Relaxed structures from a DFT study of these cases:
- an O vacancy with 2 Al in place of 2 Hf beside it near the interface of amorphous HfO2 on amorphous InGaZnO4
- an O vacancy near the interface of amorphous HfO2 on amorphous InGaZnO4

They can include metastable forms and reference structures, such as a clean host or a free molecule. Learned potentials proposed many of the starting structures, and made any amorphous part.

A periodic cell (Al2Ga20Hf38In20O159Zn20, charge +2), relaxed in r2SCAN:
259
Lattice="11 0 0 0 11 0 0 0 26.3517" pbc="T T T"
O 7.939 1.072 0.133
O 6.074 8.472 0.142
O 4.395 5.785 0.33
In 1.699 9.391 0.292
O 5.157 0.22 0.477
O 3.446 8.358 0.611
Ga 0.849 4.378 0.737
O 10.322 5.609 0.762
Zn 5.124 2.151 1.035
In 9.618 2.168 0.977
O 0.179 7.96 1.186
O 7.643 9.886 1.554
O 7.162 5.456 1.656
Zn 6.858 7.478 1.66
In 4.833 9.659 1.802
In 9.684 9.474 1.924
Zn 7.238 0.697 2.011
In 1.883 1.123 1.989
O 0.649 2.845 1.976
O 1.799 5.422 2.005
O 0.746 10.323 1.953
Ga 9.005 5.572 2.145
In 3.621 6.652 2.056
O 3.623 2.293 2.319
O 6.642 2.512 2.252
O 8.658 7.477 2.35
O 9.189 3.74 2.616
Ga 0.677 6.845 2.608
O 9.169 0.972 2.799
O 5.239 7.838 2.814
O 3.253 10.597 2.87
Zn 6.257 4.263 2.994
Zn 3.01 3.961 3.05
O 2.066 7.891 3.139
O 5.897 0.018 3.293
O 4.586 5.103 3.352
O 10.383 5.985 3.624
Ga 1.753 9.692 3.613
In 10.993 3.856 3.808
Zn 4.243 1.072 3.851
Zn 8.218 2.464 3.895
O 10.077 9.25 3.996
O 1.169 0.621 4.187
O 1.845 4.037 4.595
O 7.382 5.938 4.602
In 8.853 7.584 4.622
In 10.11 0.273 4.694
In 5.433 6.974 4.758
Ga 6.621 10.304 4.851
O 6.753 3.195 4.954
O 6.971 8.551 5.008
O 10.038 2.645 5.223
O 3.377 6.466 5.21
O 8.031 0.467 5.379
O 2.194 9.459 5.402
O 3.662 2.158 5.476
In 3.401 4.429 5.908
O 5.267 10.989 5.908
Ga 7.085 4.713 5.951
Zn 5.465 2.03 6.071
In 1.95 0.551 6.177
Ga 2.75 7.88 6.154
O 5.387 5.234 6.498
O 9.622 7.511 6.607
O 10.916 10.66 6.591
O 4.547 8.255 6.72
Ga 10.541 3.117 6.962
Zn 0.069 8.757 7.099
Ga 7.909 0.913 7.177
Ga 4.62 9.992 7.341
O 8.194 4.821 7.407
O 0.911 1.931 7.55
O 10.876 4.837 7.498
O 1.576 7.501 7.498
O 6.537 2.06 7.647
Zn 5.327 6.789 7.741
Ga 9.504 6.124 7.795
O 2.934 10.605 7.812
O 9.218 2.148 7.871
O 2.884 4.276 7.96
O 8.544 10.562 8.209
Zn 1.484 5.689 8.251
In 10.449 0.453 8.59
O 5.842 10.307 8.633
O 6.992 7.143 8.671
Zn 2.076 2.55 8.938
In 7.731 3.414 8.948
In 7.446 9.067 9.143
O 0.344 9.566 9.089
Zn 5.617 1.104 9.327
O 4.045 2.293 9.285
O 4.304 6.19 9.303
Ga 4.26 4.23 9.379
Ga 2.2 9.864 9.427
O 9.923 6.834 9.528
O 3.712 8.827 9.829
O 6.082 4.331 9.994
O 1.7 5.876 10.204
O 7.154 1.869 10.324
O 2.156 0.435 10.408
Ga 3.027 7.146 10.439
O 0.947 2.982 10.529
O 8.971 4.124 10.468
In 6.117 6.445 10.533
Ga 10.65 8.402 10.531
O 10.056 1.024 10.618
O 8.921 9.35 10.695
O 1.53 8.355 11.005
O 3.465 3.972 11.101
Ga 9.375 5.844 11.06
O 6.255 8.627 11.106
O 5.136 0.372 11.228
Ga 4.7 9.623 11.229
In 8.196 0.441 11.376
In 3.578 1.729 11.366
Ga 1.51 4.479 11.368
Zn 0.697 0.52 11.605
In 10.065 2.897 11.783
Zn 6.785 3.248 11.809
O 7.755 6.36 11.753
O 4.279 6.627 11.913
O 10.085 7.472 12.209
O 10.75 4.985 12.256
In 8.044 8.461 12.46
Ga 3.879 4.969 12.706
O 0.385 9.964 12.702
O 8.232 2.253 12.823
O 3.66 9.206 12.77
Ga 1.746 8.725 12.876
O 5.394 3.907 13.018
O 0.364 1.839 13.134
O 2.185 4.185 13.178
O 7.906 10.554 13.177
O 3.158 1.16 13.361
Al 10.895 6.388 13.41
Zn 5.105 7.633 13.52
O 1.559 6.964 13.573
O 6.924 7.911 14.064
Hf 1.962 2.504 14.25
Zn 10.97 10.976 14.197
Zn 3.445 10.428 14.33
O 4.109 5.757 14.52
Hf 7.82 1.076 14.665
O 9.989 6.309 14.925
O 1.922 9.057 14.899
Hf 5.372 4.21 15.025
O 7.198 4.999 15.003
O 6.12 2.311 15.122
Zn 8.043 6.788 15.121
O 4.566 8.206 15.302
O 9.54 0.364 15.356
Hf 2.743 7.188 15.424
O 1.157 0.445 15.716
O 3.583 3.079 15.687
O 0.843 2.927 15.793
O 8.746 2.651 15.904
O 6.659 10.918 15.87
O 4.124 10.711 16.071
O 1.573 5.73 16.237
Al 7.863 4.079 16.382
Hf 4.988 1.4 16.555
Hf 5.783 9.195 16.571
Hf 10.49 1.642 16.697
O 7.599 8.092 16.793
Hf 10.685 6.065 16.892
Hf 1.244 9.741 16.858
O 10.729 8.146 17.056
O 6.192 4.266 17.238
O 8.628 5.415 17.249
O 2.626 8.147 17.209
Hf 2.098 3.617 17.386
O 0.012 4.166 17.61
O 10.573 10.714 17.783
O 5.238 7.558 17.878
O 6.175 1.585 18.104
O 3.74 2.384 18.133
Hf 9.097 8.9 18.124
Hf 6.8 6.347 18.198
O 2.412 10.452 18.291
O 9.475 2.049 18.415
O 1.24 2.104 18.468
O 5.262 10.026 18.48
O 8.056 10.508 18.62
O 2.574 5.024 18.734
Hf 3.635 8.689 18.98
Hf 5.426 3.307 19.172
O 10.652 6.111 19.159
O 8.186 7.382 19.234
Hf 10.142 3.782 19.369
Hf 2.691 0.995 19.604
O 5.821 5.407 19.621
Hf 9.755 0.464 19.684
O 1.766 7.967 19.721
Hf 6.438 0.295 19.779
O 10.104 9.146 19.909
Hf 1.507 5.94 20.105
O 6.966 2.599 20.247
O 8.621 4.784 20.193
O 4.684 1.342 20.322
O 0.643 0.305 20.583
O 4.342 7.693 20.622
O 3.095 10.065 20.611
O 0.574 4.147 20.741
O 4.362 3.838 20.801
Hf 9.354 6.633 20.83
O 9.829 2.289 20.855
O 8.204 0.243 20.991
Hf 0.872 9.257 21.05
O 2.408 2.086 21.366
O 6.097 9.932 21.447
Hf 4.71 5.774 21.515
O 0.18 7.11 21.659
Hf 7.764 3.642 21.771
O 2.592 5.962 21.828
Hf 0.536 2.315 21.924
O 8.124 7.83 21.887
O 6.577 5.264 22.187
Hf 4.265 9.285 22.22
Hf 4.252 2.402 22.305
Hf 8.007 9.794 22.398
O 9.011 5.407 22.645
O 2.156 8.715 22.594
O 10.163 9.654 22.569
O 4.161 0.306 22.828
O 6.307 2.537 22.911
O 5.153 7.412 23.038
O 4.196 4.347 23.175
O 8.859 2.852 23.325
Hf 1.593 6.934 23.293
O 0.688 0.857 23.485
Hf 7.295 6.731 23.48
O 0.535 3.461 23.562
O 8.538 0.108 24.072
O 7.249 8.781 24.092
O 3.306 2.188 24.304
Hf 9.746 4.458 24.371
Hf 10.467 10.463 24.401
O 0.172 6.071 24.52
O 4.059 9.334 24.456
O 6.153 0.382 24.632
Hf 7.392 2.046 24.575
O 3.016 6.386 24.603
Hf 4.147 0.302 24.874
O 5.979 5.92 24.862
O 0.638 8.72 24.926
Hf 1.246 2.101 25.045
O 8.629 6.378 25.036
Hf 3.963 4.388 25.127
Hf 4.633 7.474 25.23
O 8.211 3.686 25.582
O 5.534 3.157 25.763
Hf 10.231 7.307 25.809
Hf 7.326 10.028 25.757
O 10.74 3.343 25.92
O 9.304 9.242 25.93
O 10.832 0.812 25.967
O 2.258 3.743 26.047
O 2.41 0.443 26.153
Zn 6.751 4.788 26.254

A periodic cell (Al2Ga20Hf38In20O159Zn20, charge +2), relaxed in r2SCAN:
259
Lattice="11 0 0 0 11 0 0 0 26.3517" pbc="T T T"
O 7.917 1.09 0.118
O 6.067 8.467 0.13
In 1.717 9.387 0.254
O 4.397 5.768 0.368
O 5.212 0.175 0.475
O 3.444 8.339 0.627
Ga 0.862 4.38 0.725
O 10.361 5.623 0.796
In 9.607 2.165 0.941
Zn 5.191 2.112 0.999
O 0.205 7.971 1.161
O 7.19 5.482 1.607
Zn 6.928 7.521 1.618
O 7.644 9.845 1.566
In 4.859 9.629 1.803
In 1.891 1.115 1.921
In 9.702 9.499 1.905
O 0.751 10.325 1.911
O 0.688 2.861 1.976
O 1.823 5.407 2.019
Zn 7.257 0.666 2.063
Ga 9.014 5.552 2.144
In 3.631 6.653 2.092
O 3.642 2.275 2.24
O 8.717 7.461 2.346
O 6.583 2.47 2.375
O 9.206 3.73 2.608
Ga 0.682 6.844 2.567
O 9.197 0.962 2.755
Zn 6.223 4.29 2.836
O 5.289 7.799 2.8
O 3.252 10.583 2.796
Zn 3.015 3.917 2.976
O 2.059 7.886 3.145
O 4.589 5.038 3.437
O 5.879 10.925 3.397
O 10.437 5.97 3.639
Ga 1.757 9.697 3.57
Zn 4.288 1.07 3.727
In 0.06 3.864 3.792
Zn 8.199 2.485 3.864
O 10.168 9.245 3.98
O 1.196 0.633 4.132
In 10.172 0.303 4.644
O 1.949 3.976 4.608
O 7.486 5.881 4.556
In 8.959 7.549 4.577
In 5.576 6.972 4.727
Ga 6.763 10.264 4.861
O 7.081 8.503 5.001
O 6.837 3.089 5.126
O 3.499 6.608 5.148
O 10.096 2.67 5.187
O 8.171 0.441 5.339
O 3.729 1.882 5.437
O 2.282 9.526 5.365
In 3.5 4.597 5.802
Ga 7.16 4.694 5.926
In 2.032 0.601 6.102
Zn 5.48 2.013 6.114
Ga 2.874 7.983 6.138
O 5.847 10.968 6.319
O 5.475 5.32 6.45
O 9.7 7.495 6.583
O 10.983 10.662 6.563
O 4.634 8.314 6.803
Ga 10.539 3.105 6.933
Zn 0.158 8.759 6.939
Ga 7.801 0.833 7.126
O 8.265 4.814 7.392
O 1.641 7.519 7.405
O 0.935 1.939 7.521
O 10.964 4.814 7.496
Ga 4.784 10.008 7.477
Ga 9.593 6.088 7.729
O 6.513 2.052 7.766
O 9.201 2.091 7.786
Zn 5.379 6.795 7.782
O 3.079 10.684 7.756
O 3.005 4.366 7.877
Zn 1.591 5.74 8.201
O 8.496 10.553 8.254
In 10.45 0.447 8.51
O 7.068 7.135 8.701
Zn 2.125 2.705 8.782
In 7.774 3.38 8.919
O 0.455 9.545 9.001
O 5.725 10.228 9.031
O 4.029 2.38 9.271
In 7.512 9.041 9.251
Ga 2.28 9.968 9.273
Zn 5.63 1.2 9.399
Ga 4.338 4.298 9.418
O 4.361 6.241 9.376
O 10.029 6.794 9.517
O 3.557 8.82 9.928
O 6.182 4.364 9.982
O 9.249 3.985 10.245
O 1.772 5.861 10.18
Ga 10.74 8.407 10.314
O 2.095 0.387 10.39
O 7.223 1.867 10.385
O 10.12 0.948 10.57
O 1.182 2.94 10.562
In 6.163 6.483 10.561
Ga 2.973 7.197 10.644
O 9.073 9.171 10.779
Ga 9.52 5.654 10.902
Ga 4.853 9.736 11.044
O 6.372 8.61 11.112
O 5.077 0.553 11.216
O 3.623 4.029 11.184
In 3.391 1.783 11.309
O 1.285 8.173 11.321
In 8.291 0.445 11.445
Ga 1.657 4.485 11.384
Zn 0.719 0.309 11.65
In 10.199 2.808 11.709
O 7.962 6.205 11.696
Zn 6.743 3.123 11.852
O 4.242 6.668 12.005
O 10.767 4.958 12.193
In 8.301 8.526 12.713
O 4.042 9.384 12.688
O 8.318 2.229 12.828
Ga 3.985 4.991 12.835
O 10.978 9.998 12.784
O 5.716 4.252 13.038
O 0.38 1.804 13.122
O 10.098 7.475 13.127
O 2.232 4.126 13.183
Ga 0.851 8.407 13.172
O 7.882 10.559 13.224
O 3.067 1.115 13.287
Zn 7.182 5.755 13.425
Zn 5.109 8.008 13.409
Al 10.849 5.965 13.699
O 1.461 6.671 13.815
O 6.887 7.59 13.826
Zn 10.844 0.143 14.236
Zn 3.318 10.343 14.192
Hf 2.004 2.468 14.293
O 4.076 5.57 14.664
Hf 7.82 1.102 14.758
O 1.819 8.957 14.773
O 6.072 2.271 15.146
O 7.268 4.882 15.068
O 10.088 5.367 15.153
O 4.574 8.101 15.277
Hf 5.4 4.173 15.353
Hf 2.761 7.085 15.437
O 9.453 0.271 15.511
O 1.134 0.406 15.692
O 3.582 2.936 15.699
O 8.941 2.673 15.752
O 0.86 2.911 15.808
Al 8.73 4.401 15.852
O 6.604 10.913 15.905
O 4.048 10.648 15.95
O 1.652 5.676 16.432
Hf 4.945 1.291 16.568
Hf 5.699 9.165 16.604
Hf 10.546 1.611 16.76
Hf 1.193 9.698 16.822
O 7.461 8.18 16.903
O 10.659 8.103 16.961
Hf 10.759 6.038 17.092
O 2.58 8.157 17.155
O 5.719 4.497 17.291
Hf 2.098 3.575 17.428
O 8.678 5.299 17.381
O 0.04 4.084 17.702
O 10.57 10.643 17.817
O 5.136 7.578 17.919
O 6.146 1.645 18.106
Hf 6.769 6.338 18.121
Hf 9.018 8.889 18.077
O 3.698 2.331 18.166
O 2.36 10.406 18.265
O 1.215 1.974 18.387
O 9.427 1.994 18.399
O 5.173 10.11 18.435
O 8.024 10.509 18.644
O 2.574 4.921 18.854
Hf 3.564 8.674 18.972
Hf 5.364 3.372 19.151
O 10.649 6.115 19.191
O 8.175 7.349 19.199
Hf 9.991 3.757 19.372
Hf 2.662 0.951 19.6
Hf 9.716 0.423 19.688
O 5.864 5.47 19.666
O 1.743 7.907 19.716
Hf 6.403 0.351 19.777
O 10.053 9.07 19.916
O 6.933 2.655 20.227
Hf 1.487 5.864 20.179
O 4.654 1.346 20.35
O 8.592 4.834 20.277
O 0.61 0.27 20.585
O 4.303 7.712 20.64
O 3.056 10.051 20.589
O 0.479 4.115 20.729
O 9.797 2.249 20.823
O 4.359 3.865 20.813
Hf 9.318 6.697 20.83
O 8.156 0.266 20.999
Hf 0.833 9.216 21.032
O 2.368 2.102 21.326
O 6.053 9.951 21.441
Hf 4.704 5.805 21.523
O 0.162 7.104 21.687
Hf 7.68 3.682 21.787
Hf 0.496 2.291 21.896
O 2.578 5.967 21.873
O 8.052 7.854 21.881
O 6.533 5.287 22.247
Hf 4.229 9.294 22.219
Hf 4.217 2.405 22.298
Hf 7.956 9.817 22.405
O 2.127 8.73 22.585
O 10.121 9.649 22.561
O 8.962 5.474 22.701
O 4.109 0.308 22.826
O 6.261 2.537 22.908
O 5.131 7.44 23.054
O 4.168 4.355 23.183
O 8.824 2.874 23.287
Hf 1.571 6.965 23.331
O 0.676 0.851 23.47
O 0.503 3.448 23.54
Hf 7.29 6.759 23.508
O 8.539 0.134 24.067
O 7.251 8.802 24.109
O 3.302 2.193 24.303
Hf 9.738 4.453 24.346
Hf 10.451 10.462 24.385
O 0.142 6.07 24.526
O 4.021 9.339 24.473
O 6.154 0.373 24.59
Hf 7.385 2.036 24.561
O 2.989 6.396 24.638
Hf 4.157 0.307 24.862
O 5.936 5.923 24.859
O 0.632 8.7 24.901
Hf 1.24 2.107 25.018
Hf 3.977 4.387 25.135
O 8.588 6.39 25.104
Hf 4.605 7.483 25.248
O 8.23 3.675 25.573
O 5.556 3.151 25.752
Hf 10.216 7.312 25.818
Hf 7.307 10.059 25.779
O 10.838 0.821 25.95
O 10.747 3.353 25.916
O 9.31 9.262 25.93
O 2.261 3.745 26.033
O 2.418 0.442 26.136
Zn 6.792 4.818 26.203

A periodic cell (Al2Ga20Hf38In20O159Zn20, charge +1, net moment 1 μB), relaxed in r2SCAN:
259
Lattice="11 0 0 0 11 0 0 0 26.3517" pbc="T T T"
O 7.933 1.118 0.031
O 6.051 8.467 0.105
In 1.699 9.401 0.256
O 5.199 0.167 0.447
O 4.37 5.761 0.35
O 3.429 8.348 0.607
Ga 0.848 4.352 0.718
O 10.363 5.611 0.802
In 9.621 2.108 0.936
Zn 5.197 2.091 1.003
O 0.188 7.98 1.156
O 7.665 9.848 1.51
O 7.195 5.473 1.577
Zn 6.921 7.503 1.595
In 4.876 9.633 1.795
In 1.91 1.117 1.921
In 9.687 9.499 1.925
O 0.74 10.338 1.897
O 0.674 2.835 1.956
O 1.809 5.376 2.027
Zn 7.269 0.651 2.089
In 3.612 6.657 2.063
Ga 9.004 5.54 2.151
O 3.65 2.287 2.272
O 6.596 2.476 2.344
O 8.715 7.449 2.347
O 9.219 3.718 2.604
Ga 0.67 6.83 2.551
O 9.223 0.947 2.743
Zn 6.213 4.28 2.795
O 5.281 7.803 2.769
O 3.249 10.578 2.756
Zn 3.081 3.929 3.066
O 2.049 7.878 3.122
O 4.618 5.114 3.39
O 5.868 10.896 3.416
O 10.441 5.957 3.639
Ga 1.777 9.69 3.57
Zn 4.285 1.038 3.747
Zn 8.188 2.481 3.828
In 0.084 3.864 3.784
O 10.163 9.247 3.985
O 1.218 0.605 4.133
O 7.476 5.86 4.543
In 8.956 7.54 4.58
In 10.194 0.304 4.652
O 1.974 3.99 4.659
In 5.563 6.923 4.673
Ga 6.764 10.248 4.878
O 7.064 8.479 4.998
O 6.846 3.06 5.113
O 10.161 2.669 5.196
O 3.497 6.622 5.188
O 8.182 0.446 5.312
O 2.379 9.522 5.341
O 3.735 1.822 5.463
Ga 7.155 4.663 5.909
In 3.406 4.678 5.965
In 2.059 0.564 6.12
Zn 5.482 2.017 6.135
Ga 2.92 8.008 6.204
O 5.87 10.97 6.34
O 5.469 5.283 6.47
O 9.717 7.487 6.562
O 0.037 10.639 6.561
Ga 10.611 3.136 6.939
O 4.682 8.296 6.871
Zn 0.149 8.726 7.024
Ga 7.831 0.894 7.094
O 8.284 4.828 7.348
O 0.99 1.95 7.528
O 10.998 4.852 7.515
O 1.688 7.535 7.466
Ga 4.81 10.011 7.5
O 6.558 2.101 7.763
O 9.26 2.107 7.764
Ga 9.583 6.115 7.768
Zn 5.55 6.79 7.763
O 3.078 10.594 7.77
O 2.95 4.434 8.03
O 8.517 10.578 8.179
Zn 1.522 5.821 8.395
In 10.483 0.432 8.485
O 7.212 7.133 8.71
Zn 2.129 2.675 8.862
In 7.902 3.438 8.918
O 0.42 9.482 9.018
O 5.743 10.231 9.053
In 7.534 9.093 9.219
O 4.504 6.233 9.342
Ga 2.25 9.918 9.305
Zn 5.709 1.26 9.431
O 4.072 2.453 9.354
Ga 4.396 4.312 9.461
O 10.024 6.826 9.48
O 6.233 4.409 9.949
O 3.522 8.826 10.07
O 9.461 4.08 10.17
O 2.103 0.471 10.255
O 7.286 2.044 10.389
O 1.825 6.125 10.439
Ga 10.58 8.455 10.44
O 10.202 0.97 10.532
In 6.455 6.448 10.625
Ga 3.391 7.078 10.575
O 1.337 3.008 10.66
O 8.988 9.513 10.764
Ga 9.678 5.726 11.091
O 6.472 8.564 11.077
Ga 4.957 9.73 11.071
O 5.134 0.546 11.209
In 8.281 0.576 11.338
In 3.439 1.743 11.31
O 3.588 4.119 11.346
Zn 0.738 0.117 11.559
In 10.356 2.807 11.641
Ga 1.681 4.586 11.551
O 0.929 9.179 11.624
Zn 7.143 3.539 11.837
O 7.938 5.529 11.881
O 4.632 6.622 11.967
O 10.07 7.379 12.002
O 10.893 4.812 12.303
O 4.284 9.232 12.717
O 8.492 2.337 12.829
Ga 4.376 4.979 12.771
In 8.484 8.816 12.789
O 0.332 1.38 13.04
O 3.121 1.017 13.247
O 5.795 3.939 13.179
Ga 0.591 8.204 13.173
O 7.783 10.787 13.152
Zn 5.479 7.958 13.431
O 1.845 3.947 13.465
O 1.5 6.652 13.569
Zn 8.257 5.949 13.82
O 7.273 7.588 13.803
O 10.224 9.11 13.982
Zn 3.442 10.229 14.056
Zn 10.631 10.919 14.14
Al 0.604 5.167 14.192
Hf 1.897 2.127 14.341
O 4.088 5.492 14.541
Hf 7.803 1.343 14.594
O 1.921 8.945 14.713
O 9.927 5.348 14.844
Hf 2.856 7.127 15.184
O 6.049 2.282 15.271
Hf 5.559 4.241 15.3
O 7.32 5.072 15.325
O 4.678 8.016 15.272
O 9.251 0.322 15.449
O 1.033 0.373 15.564
O 3.367 2.72 15.736
O 8.918 2.757 15.686
O 0.678 2.899 15.74
O 1.561 5.554 15.842
O 4.248 10.607 15.817
O 6.525 10.853 15.856
Al 8.891 4.485 16.058
Hf 4.822 1.354 16.595
Hf 10.397 1.541 16.64
Hf 5.711 9.056 16.679
Hf 1.102 9.652 16.701
O 7.431 8.058 16.899
O 10.677 8.072 17.05
O 2.338 7.804 17.059
Hf 1.949 3.476 17.309
O 5.472 4.389 17.309
O 10.959 4.399 17.507
Hf 0.731 6.4 17.581
O 8.392 4.879 17.718
O 10.498 10.611 17.719
O 5.032 7.479 17.908
O 6.026 1.588 18.113
Hf 6.716 6.184 18.133
Hf 8.97 8.771 18.088
O 2.353 10.297 18.071
O 3.552 2.334 18.215
O 1.069 1.961 18.256
O 9.339 2.037 18.261
O 5.108 10.002 18.476
O 2.19 5.2 18.576
O 7.962 10.435 18.578
Hf 3.529 8.538 18.968
Hf 9.823 3.903 19.142
Hf 5.262 3.325 19.171
O 8.079 7.262 19.198
O 10.594 6.099 19.299
Hf 9.616 0.476 19.567
Hf 2.567 0.873 19.564
O 1.616 7.772 19.563
O 5.807 5.391 19.691
Hf 6.312 0.274 19.761
O 9.981 8.905 19.901
O 6.843 2.631 20.217
O 4.561 1.311 20.328
O 0.505 0.204 20.444
O 8.576 4.841 20.37
Hf 1.401 5.767 20.423
O 2.954 9.992 20.485
O 0.44 4.041 20.618
O 4.216 7.67 20.632
O 9.706 2.272 20.67
O 4.129 3.893 20.755
O 8.111 0.224 20.921
Hf 9.255 6.714 20.853
Hf 0.738 9.173 20.982
O 2.251 2.014 21.256
O 5.989 9.942 21.425
Hf 4.675 5.779 21.575
O 0.168 7.032 21.708
Hf 0.363 2.274 21.821
Hf 7.626 3.639 21.751
O 7.964 7.862 21.863
O 2.56 5.991 21.998
O 6.508 5.267 22.248
Hf 4.157 9.276 22.216
Hf 4.135 2.378 22.269
Hf 7.893 9.812 22.381
O 2.064 8.759 22.52
O 10.117 9.593 22.497
O 8.936 5.538 22.744
O 4.037 0.283 22.79
O 6.187 2.503 22.863
O 5.071 7.449 23.038
O 8.814 2.841 23.206
O 4.152 4.331 23.171
O 0.607 0.845 23.393
Hf 1.531 7.046 23.443
O 0.451 3.438 23.465
Hf 7.267 6.754 23.529
O 8.535 0.118 23.988
O 7.224 8.8 24.092
O 3.249 2.165 24.241
Hf 9.709 4.442 24.308
Hf 10.422 10.433 24.337
O 3.967 9.332 24.443
O 6.14 0.347 24.543
Hf 7.366 2.014 24.518
O 0.106 6.057 24.535
O 2.953 6.413 24.666
Hf 4.143 0.3 24.839
O 5.903 5.924 24.838
O 0.647 8.659 24.874
Hf 1.202 2.089 24.954
Hf 3.956 4.392 25.135
O 8.544 6.419 25.14
Hf 4.596 7.49 25.254
O 8.161 3.708 25.445
O 5.502 3.133 25.736
Hf 10.183 7.3 25.835
Hf 7.305 10.066 25.775
O 10.838 0.78 25.882
O 10.708 3.328 25.889
O 9.314 9.257 25.862
O 2.221 3.731 25.981
O 2.409 0.452 26.109
Zn 6.76 4.812 26.186
